Relaxed structures from a DFT study of the Ga vacancy at the perfect screw dislocation in GaAs (F-43m)

They can include metastable forms and reference structures, such as a clean host or a free molecule. Learned potentials proposed many of the starting structures, and made any amorphous part.

The defect in the dipole's cell (As288Ga287, charge +1), relaxed in r2SCAN:
575
Lattice="21.2493 -19.6576 2.0034 20.655 19.6576 -2.0062 0 0 16.0337" pbc="T T T"
Ga 30.109 10.229 -0.967
As 13.844 9.349 -0.759
As 27.782 9.451 -0.754
Ga 13.839 6.892 -0.684
As 25.469 6.179 -0.563
Ga 16.16 10.176 -0.601
Ga 23.125 10.262 -0.565
As 16.159 12.632 -0.562
Ga 25.433 13.557 -0.588
As 18.511 6.125 -0.509
Ga 20.821 6.966 -0.489
As 20.812 9.421 -0.529
As 23.117 12.718 -0.502
Ga 18.469 13.473 -0.47
Ga 18.54 3.673 -0.366
As 18.449 15.928 -0.316
Ga 20.748 16.786 -0.286
Ga 40.73 0.406 0.031
As 20.658 19.236 -0.02
Ga 5.79 0.483 0.117
Ga 34.181 0.513 0.069
As 30.241 0.394 0.343
As 25.729 -3.628 0.378
Ga 14.124 -2.955 0.382
As 5.69 2.923 0.389
Ga 36.034 3.644 0.449
Ga 28.056 -2.801 0.5
Ga 8.006 3.696 0.621
As 11.855 -3.883 0.696
As 33.682 2.821 0.651
As 8.012 6.164 0.732
As 30.41 -6.936 0.825
Ga 11.813 -6.299 0.777
Ga 31.287 6.948 0.91
As 10.337 9.405 0.973
As 31.294 9.406 0.987
As 9.462 -6.973 1.125
Ga 10.332 6.94 1.057
Ga 32.717 -6.129 1.163
As 32.698 -3.59 1.236
As 28.947 6.237 1.213
Ga 12.664 10.184 1.19
As 12.728 2.785 1.327
Ga 28.932 3.817 1.332
Ga 26.618 10.275 1.292
As 15.018 6.093 1.366
Ga 24.301 7 1.448
As 17.327 9.378 1.422
As 24.298 9.454 1.422
As 26.619 12.737 1.367
Ga 14.988 13.446 1.427
Ga 7.043 -2.768 1.533
Ga 15.031 3.634 1.515
As 21.991 6.157 1.522
Ga 17.333 6.922 1.471
Ga 19.639 10.217 1.476
As 19.629 12.672 1.53
Ga 21.938 13.515 1.527
As 4.742 -3.641 1.592
Ga 35.065 -2.937 1.574
As 26.651 2.912 1.586
As 10.713 -0.568 1.662
As 19.711 2.853 1.675
Ga 22.011 3.703 1.66
As 21.904 15.968 1.69
Ga 12.947 0.369 1.917
Ga 26.626 0.456 1.903
As 17.506 -0.451 2.018
As 24.362 -0.396 1.965
Ga 2.284 0.439 2.012
Ga 19.799 0.406 1.96
As 34.999 -0.501 2.058
As 6.957 -0.333 2.1
Ga 37.315 0.389 2.07
As 20.01 -16.803 2.302
Ga 22.316 -15.95 2.314
As 22.204 -3.688 2.279
Ga 17.573 -2.902 2.27
Ga 24.505 -2.835 2.316
As 22.288 -13.496 2.448
As 19.929 -6.984 2.44
Ga 22.239 -6.14 2.441
As 15.272 -3.752 2.403
As 37.189 2.826 2.412
Ga 4.538 3.731 2.411
Ga 17.641 -12.733 2.499
Ga 24.601 -12.66 2.519
As 17.626 -10.278 2.547
As 24.598 -10.201 2.546
Ga 19.941 -9.439 2.493
Ga 15.282 -6.206 2.54
As 15.318 -13.562 2.605
As 26.915 -6.901 2.6
As 29.277 -3.631 2.611
Ga 10.613 -2.914 2.616
Ga 26.91 -9.36 2.676
As 9.177 3.012 2.723
Ga 12.968 -9.479 2.763
As 12.972 -7.029 2.776
Ga 29.246 -6.107 2.779
Ga 32.474 3.682 2.82
As 32.481 6.132 2.856
Ga 29.954 0.685 2.964
Ga 30.114 10.248 3.044
Ga 9.077 0.607 3.073
As 11.524 6.109 3.13
As 33.918 -7.011 3.174
Ga 8.291 -6.1 3.193
Ga 11.526 3.641 3.227
As 13.832 9.385 3.249
Ga 31.564 -2.888 3.325
As 30.125 3.061 3.291
Ga 13.841 6.921 3.325
Ga 27.779 7.01 3.275
As 27.786 9.463 3.269
As 8.316 -3.63 3.368
As 25.465 6.193 3.448
Ga 16.154 10.188 3.407
Ga 23.123 10.254 3.444
As 16.148 12.645 3.446
Ga 25.429 13.547 3.413
As 18.504 6.115 3.5
Ga 20.816 6.959 3.518
As 20.809 9.414 3.479
As 23.114 12.709 3.505
Ga 18.46 13.481 3.542
As 36.227 -3.757 3.576
As 16.218 2.813 3.58
Ga 18.528 3.659 3.644
Ga 25.472 3.743 3.573
Ga 38.533 -2.91 3.707
Ga 3.549 -2.833 3.657
As 23.177 2.891 3.683
As 18.431 15.935 3.699
Ga 20.733 16.79 3.729
As 27.887 -0.334 3.886
As 38.496 -0.461 4.009
As 3.385 -0.394 4.001
As 20.963 -0.422 3.984
Ga 16.266 0.374 3.962
Ga 23.239 0.443 3.951
Ga 40.779 0.406 4.031
As 20.648 19.237 4.024
As 13.939 -0.481 4.068
Ga 5.654 0.439 4.082
Ga 33.907 0.404 4.13
As 23.483 -16.77 4.295
Ga 18.847 -15.987 4.344
As 18.74 -3.724 4.288
Ga 21.038 -2.87 4.254
As 31.669 -0.546 4.269
Ga 18.766 -6.177 4.439
As 25.692 -3.636 4.382
Ga 14.081 -2.926 4.389
Ga 27.994 -2.778 4.447
As 5.71 2.907 4.399
As 18.81 -13.534 4.483
As 25.764 -13.473 4.53
Ga 21.124 -12.692 4.463
As 21.111 -10.236 4.5
Ga 23.425 -9.397 4.534
As 16.458 -7.017 4.53
As 23.414 -6.939 4.471
Ga 36.003 3.649 4.481
Ga 16.464 -9.47 4.57
Ga 25.727 -6.097 4.559
Ga 14.156 -12.748 4.66
Ga 28.078 -12.655 4.698
As 14.151 -10.301 4.72
As 28.078 -10.202 4.702
As 11.747 -3.662 4.682
As 33.695 2.809 4.687
Ga 7.999 3.831 4.682
As 30.413 -6.97 4.841
Ga 11.762 -6.146 4.777
As 7.989 6.253 4.756
Ga 30.404 -9.427 4.928
Ga 31.279 6.957 4.928
As 10.34 9.41 4.984
As 31.29 9.412 4.995
As 9.454 -6.946 5.14
Ga 10.335 6.952 5.064
Ga 32.761 -6.288 5.177
As 32.808 -3.869 5.23
As 28.955 6.187 5.246
Ga 12.665 10.182 5.235
Ga 26.606 10.287 5.303
As 12.722 2.736 5.367
Ga 28.929 3.735 5.382
As 15.012 6.079 5.372
As 17.323 9.378 5.428
As 24.293 9.452 5.433
As 26.604 12.739 5.38
Ga 14.982 13.445 5.448
Ga 7.061 -2.81 5.509
Ga 15.029 3.612 5.532
As 21.986 6.158 5.531
Ga 17.328 6.918 5.481
Ga 24.295 6.998 5.462
Ga 19.639 10.216 5.484
As 19.631 12.674 5.536
Ga 21.943 13.518 5.535
As 4.747 -3.657 5.594
Ga 35.076 -2.953 5.595
As 26.626 2.932 5.589
Ga 9.04 0.553 5.677
As 19.708 2.852 5.681
Ga 22.008 3.706 5.667
As 21.91 15.974 5.696
Ga 19.781 0.403 5.937
Ga 26.704 0.494 5.863
As 17.501 -0.459 5.966
As 35.136 -0.51 5.983
As 6.829 -0.389 6.035
As 24.415 -0.379 5.973
Ga 12.854 0.33 6.134
Ga 2.286 0.437 6.067
Ga 37.379 0.381 6.056
As 20.017 -16.805 6.312
Ga 22.319 -15.957 6.32
As 22.204 -3.682 6.294
Ga 17.563 -2.906 6.265
Ga 24.502 -2.822 6.328
As 15.265 -3.758 6.384
As 37.202 2.815 6.411
Ga 4.534 3.728 6.395
As 22.292 -13.503 6.457
Ga 17.641 -12.725 6.513
Ga 24.603 -12.663 6.529
Ga 19.943 -9.434 6.506
As 19.93 -6.979 6.454
Ga 15.281 -6.211 6.536
Ga 22.24 -6.137 6.453
As 15.326 -13.556 6.626
As 17.629 -10.271 6.562
As 24.591 -10.209 6.553
As 26.898 -6.931 6.599
As 29.217 -3.655 6.565
Ga 12.965 -9.475 6.741
Ga 26.908 -9.389 6.677
As 12.963 -7.022 6.725
As 9.171 2.869 6.657
Ga 29.215 -6.114 6.766
Ga 10.613 -3.013 6.83
Ga 32.422 3.661 6.818
As 31.618 -0.57 6.862
As 32.462 6.119 6.866
Ga 31.556 -3.003 7.105
As 10.698 -0.587 7.088
As 11.508 6.104 7.135
Ga 30.108 10.24 7.057
As 33.916 -7.024 7.241
Ga 8.272 -6.107 7.215
Ga 11.481 3.64 7.205
As 30.111 2.892 7.324
Ga 13.839 6.893 7.334
Ga 27.767 7.03 7.265
As 13.842 9.35 7.26
As 27.778 9.472 7.271
As 8.275 -3.65 7.408
Ga 16.155 10.182 7.418
Ga 25.436 13.552 7.433
As 18.513 6.125 7.51
As 25.463 6.189 7.457
Ga 20.824 6.965 7.531
As 20.814 9.42 7.49
Ga 23.127 10.261 7.455
As 16.151 12.64 7.458
As 23.118 12.717 7.517
Ga 18.461 13.478 7.55
As 36.218 -3.761 7.607
As 16.244 2.819 7.598
Ga 25.471 3.737 7.604
Ga 38.515 -2.907 7.728
Ga 3.561 -2.829 7.662
As 23.171 2.891 7.691
Ga 18.543 3.672 7.655
As 18.431 15.932 7.706
Ga 20.732 16.785 7.736
As 27.758 -0.389 7.928
Ga 33.775 0.325 7.889
Ga 23.215 0.442 7.934
As 3.481 -0.385 8.026
As 20.927 -0.419 7.985
Ga 16.436 0.383 7.97
As 20.637 19.233 8.019
As 14.194 -0.502 8.058
As 38.444 -0.463 8.053
Ga 40.726 0.402 8.064
Ga 5.787 0.481 8.141
As 23.477 -16.769 8.311
As 18.722 -3.719 8.296
Ga 21.021 -2.867 8.259
Ga 29.959 0.574 8.258
Ga 18.846 -15.986 8.352
Ga 18.755 -6.174 8.448
As 25.684 -3.659 8.383
Ga 14.128 -2.952 8.401
As 5.689 2.922 8.408
As 18.814 -13.535 8.49
As 25.766 -13.474 8.542
Ga 21.124 -12.695 8.469
As 21.11 -10.242 8.508
Ga 23.422 -9.404 8.543
As 16.443 -7.012 8.541
As 23.408 -6.95 8.48
Ga 27.989 -2.812 8.455
Ga 35.972 3.611 8.463
Ga 16.452 -9.467 8.58
Ga 25.719 -6.113 8.561
As 33.664 2.735 8.641
Ga 8.005 3.696 8.64
Ga 14.135 -12.738 8.668
Ga 28.073 -12.635 8.742
As 14.129 -10.278 8.729
As 28.076 -10.186 8.726
As 11.858 -3.88 8.714
As 8.01 6.163 8.75
As 30.399 -6.953 8.836
Ga 11.816 -6.294 8.796
Ga 30.407 -9.416 8.936
Ga 31.286 6.962 8.936
As 10.335 9.406 8.991
As 31.295 9.417 9.009
As 9.464 -6.964 9.144
Ga 10.33 6.943 9.076
Ga 32.705 -6.152 9.177
As 32.699 -3.68 9.227
As 28.944 6.252 9.241
Ga 12.664 10.182 9.215
As 12.729 2.785 9.346
Ga 28.948 3.832 9.316
Ga 26.621 10.272 9.324
As 15.018 6.095 9.385
As 17.326 9.38 9.438
As 24.299 9.455 9.444
As 26.622 12.735 9.392
Ga 14.974 13.463 9.445
Ga 15.032 3.636 9.534
As 21.995 6.156 9.545
Ga 17.333 6.923 9.489
Ga 24.305 7.001 9.472
Ga 19.639 10.218 9.493
As 19.628 12.673 9.545
Ga 21.938 13.514 9.545
As 4.743 -3.645 9.611
Ga 35.017 -2.916 9.587
Ga 7.044 -2.77 9.552
As 26.66 2.911 9.586
As 10.717 -0.568 9.682
As 19.715 2.852 9.698
Ga 22.016 3.701 9.685
As 21.901 15.967 9.705
Ga 12.951 0.37 9.936
Ga 26.595 0.445 9.886
As 17.515 -0.45 10.043
As 34.855 -0.486 9.959
As 24.334 -0.395 9.985
Ga 2.268 0.436 10.042
Ga 19.81 0.406 9.991
Ga 37.179 0.369 10.045
As 6.96 -0.334 10.12
As 20.007 -16.807 10.325
Ga 22.312 -15.953 10.335
As 22.192 -3.692 10.296
Ga 17.577 -2.901 10.292
Ga 24.487 -2.834 10.322
As 15.275 -3.75 10.423
As 37.157 2.81 10.418
Ga 4.536 3.73 10.43
As 22.285 -13.5 10.468
Ga 17.628 -12.742 10.516
Ga 24.597 -12.664 10.537
Ga 19.936 -9.444 10.511
As 19.923 -6.988 10.459
Ga 22.232 -6.145 10.458
As 15.311 -13.583 10.618
As 17.622 -10.285 10.565
As 24.592 -10.207 10.563
As 26.904 -6.912 10.609
Ga 15.285 -6.203 10.56
As 29.252 -3.637 10.557
Ga 10.616 -2.914 10.635
Ga 26.903 -9.366 10.69
As 9.178 3.013 10.74
Ga 12.97 -9.473 10.784
As 12.974 -7.025 10.796
Ga 29.226 -6.095 10.771
Ga 30.144 0.534 10.79
Ga 32.463 3.643 10.772
As 32.479 6.103 10.862
Ga 9.079 0.608 11.089
As 11.524 6.111 11.147
Ga 30.115 10.243 11.068
As 33.915 -7.019 11.19
Ga 8.293 -6.101 11.214
Ga 31.539 -2.796 11.196
As 30.138 2.945 11.236
Ga 11.526 3.642 11.245
Ga 13.841 6.922 11.345
Ga 27.794 6.984 11.311
As 13.832 9.386 11.271
As 27.792 9.446 11.302
As 8.318 -3.631 11.386
Ga 16.154 10.191 11.422
Ga 25.43 13.546 11.433
As 18.505 6.114 11.517
As 25.472 6.187 11.47
Ga 20.816 6.958 11.535
As 20.81 9.414 11.496
Ga 23.123 10.253 11.463
As 16.147 12.649 11.456
As 23.115 12.708 11.522
As 36.199 -3.734 11.594
As 16.22 2.812 11.598
Ga 25.494 3.735 11.575
Ga 18.459 13.485 11.556
Ga 38.504 -2.903 11.726
Ga 3.547 -2.836 11.674
As 23.195 2.888 11.708
Ga 18.53 3.658 11.664
As 18.427 15.942 11.706
Ga 20.731 16.791 11.742
As 27.945 -0.302 11.826
As 38.39 -0.454 12.011
As 3.386 -0.397 12.019
As 20.987 -0.419 12.022
Ga 16.269 0.373 11.983
Ga 23.273 0.441 11.991
As 20.631 19.24 12.023
As 13.942 -0.482 12.087
Ga 33.665 0.282 12.065
Ga 5.655 0.438 12.099
Ga 40.705 0.402 12.053
As 23.48 -16.772 12.314
As 18.746 -3.724 12.31
Ga 21.046 -2.869 12.278
Ga 18.817 -15.999 12.356
As 25.688 -3.637 12.385
Ga 14.082 -2.927 12.408
Ga 27.968 -2.724 12.353
As 31.483 -0.677 12.363
As 5.712 2.907 12.416
As 18.799 -13.544 12.499
As 25.764 -13.473 12.547
Ga 21.114 -12.698 12.48
As 21.107 -10.241 12.518
Ga 23.422 -9.399 12.55
As 16.458 -7.021 12.549
As 23.413 -6.941 12.487
Ga 18.767 -6.178 12.458
Ga 35.957 3.613 12.481
Ga 16.461 -9.475 12.586
Ga 25.727 -6.096 12.564
Ga 14.146 -12.761 12.667
Ga 28.078 -12.652 12.716
As 14.15 -10.311 12.737
As 28.078 -10.197 12.717
As 11.748 -3.664 12.701
As 33.654 2.731 12.655
Ga 8 3.833 12.699
As 30.411 -6.951 12.846
Ga 11.763 -6.149 12.797
As 7.99 6.257 12.772
Ga 30.402 -9.412 12.942
Ga 31.288 6.924 12.933
As 10.34 9.419 12.998
As 31.291 9.387 13.013
Ga 10.336 6.957 13.08
As 9.455 -6.951 13.162
Ga 32.763 -6.276 13.19
As 32.803 -3.837 13.163
Ga 28.982 3.605 13.345
As 28.986 6.099 13.274
Ga 12.665 10.189 13.255
Ga 26.608 10.283 13.321
As 12.721 2.735 13.383
As 15.013 6.077 13.388
As 17.325 9.377 13.44
As 26.604 12.736 13.399
Ga 7.063 -2.811 13.525
Ga 15.028 3.611 13.549
As 21.987 6.158 13.549
Ga 17.328 6.917 13.495
Ga 24.297 6.992 13.478
As 24.294 9.448 13.451
Ga 19.639 10.217 13.498
As 19.633 12.675 13.548
Ga 14.99 13.436 13.464
Ga 21.945 13.52 13.549
As 4.749 -3.658 13.61
Ga 35.056 -2.965 13.642
As 26.651 2.92 13.603
Ga 9.042 0.554 13.693
As 19.714 2.852 13.699
Ga 22.015 3.705 13.682
As 21.914 15.976 13.705
Ga 26.822 0.489 13.835
As 17.505 -0.46 13.986
As 34.966 -0.496 13.998
As 6.833 -0.39 14.048
As 24.505 -0.375 14.02
Ga 19.787 0.402 13.96
Ga 12.852 0.328 14.149
Ga 2.276 0.44 14.075
Ga 37.281 0.368 14.088
As 20 -16.807 14.323
Ga 22.309 -15.96 14.335
As 22.225 -3.677 14.317
Ga 17.565 -2.908 14.284
Ga 24.53 -2.818 14.346
As 15.266 -3.762 14.403
As 37.185 2.814 14.417
Ga 4.534 3.731 14.41
As 22.289 -13.503 14.472
Ga 17.625 -12.74 14.527
Ga 24.602 -12.66 14.545
Ga 19.939 -9.438 14.523
As 19.934 -6.98 14.473
Ga 22.247 -6.134 14.471
As 15.308 -13.584 14.636
As 17.624 -10.282 14.578
As 24.595 -10.202 14.57
As 26.904 -6.914 14.614
Ga 15.279 -6.216 14.553
As 29.177 -3.616 14.563
Ga 26.915 -9.38 14.693
As 12.962 -7.032 14.743
As 9.172 2.869 14.672
Ga 12.962 -9.487 14.757
Ga 29.228 -6.109 14.784
Ga 10.612 -3.015 14.846
Ga 32.448 3.581 14.766
As 32.448 6.062 14.881
Ga 31.519 -3.254 15.082
As 10.697 -0.59 15.102
As 11.509 6.104 15.149
Ga 8.27 -6.109 15.233
Ga 11.481 3.64 15.219
As 33.916 -7.009 15.257
Ga 27.779 7.001 15.261
As 8.274 -3.652 15.425
As 30.135 2.769 15.437
As 36.236 -3.766 15.622
As 16.242 2.818 15.612
Ga 25.484 3.728 15.615
Ga 38.533 -2.907 15.746
Ga 3.564 -2.826 15.674
As 23.181 2.889 15.706
Ga 23.244 0.44 15.949
As 3.485 -0.382 16.028
As 20.947 -0.418 16.001
As 27.923 -0.347 16.016
Ga 16.43 0.382 15.983
As 14.189 -0.505 16.073
As 38.44 -0.459 16.051
As 23.475 -16.767 16.323
As 18.728 -3.72 16.313
Ga 21.03 -2.867 16.276
Ga 18.841 -15.99 16.364
As 18.81 -13.537 16.504
Ga 21.124 -12.694 16.484
As 21.116 -10.237 16.524
As 23.426 -6.935 16.498
Ga 18.754 -6.177 16.464
As 25.768 -13.469 16.558
Ga 16.445 -9.478 16.594
Ga 23.43 -9.394 16.56
As 16.441 -7.019 16.557
Ga 25.743 -6.093 16.584
Ga 14.123 -12.767 16.675
As 14.121 -10.299 16.744
As 28.082 -10.176 16.743
Ga 28.076 -12.629 16.758
Ga 30.416 -9.41 16.954
